DFT results

1. germanium (Ge), F_i-O_i pair, at the measured lattice, charge +1, Cs symmetry, atom: the defect's F, with 2 Ge as neighbours: r2SCAN Ge-F-Ge angle 125 degrees